Computed values

| Crystal | Symmetry | System | lab value | Method | Remark | Calculated E_gap [eV] |
|---|---|---|---|---|---|---|
| Mg3ZnO4 | Pmmm, no. 47 | at 4 gigapascals | - | HSE06 hybrid DFT | - | 4.97 |
| inverse perovskite Ti3InN | - | (001) in-plane biaxial strain of +1% | - | rVV10 | - | 0.00 |
| TiNiCuSi2 | I-4m2, no. 119 | in the ZrNiCuSi2 lattice | - | HISS | - | 0.00 |
| Y2Pt3PdSi2 | P3m1, no. 156 | - | - | TPSS | - | 0.00 |
| BaPbW2O6 | Fm-3m, no. 225 | - | - | AM05 | - | 0.00 |
| BeCdSi2As4 | I-4, no. 82 | -2.25% strain applied along the [001] axis | - | HSE06 hybrid DFT | - | 1.79 |
| HfSnO4 | Cmmm, no. 65 | (100) in-plane biaxial strain of -1.5% | - | DFT (PBEsol) | - | 2.46 |
| ilmenite-type zinc metatitanate | - | (0001) in-plane biaxial strain of -1.2% | unstrained ZnTiO3 (R-3): band gap = 3.1 eV | r2SCAN+D3(BJ)-ATM | - | 3.47 |
| Ti2MoAlC2 | P63mc, no. 186 | - | - | rev-vdW-DF2 | - | 0.00 |
| MgCd2Zn2S5 | Imm2, no. 44 | (001) in-plane biaxial strain of +1% | - | HSEsol | - | 2.72 |
| RhBiSe | P213, no. 198 | - | - | GAM | doubtful: the gap is so narrow that the bands may be crossed or inverted | 0.08 |
| InAl2P2As | Cm, no. 8 | - | - | HSE06 hybrid DFT | - | 2.20 |
| Al6As5Sb | P-4m2 | - | - | DFT-LDA | - | 1.06 |
| NaFeS2 | C2/m, no. 12 | - | - | SCAN | not the ground state; doubtful | 0.00 |
| Pt4S3Se5 | P3m1, no. 156 | - | - | rMGGAC | - | 0.33 |
| LaRu2GeP | I4mm, no. 107 | +2% biaxial strain in (001), no Poisson relaxation | - | HSE06 hybrid DFT | - | 0.00 |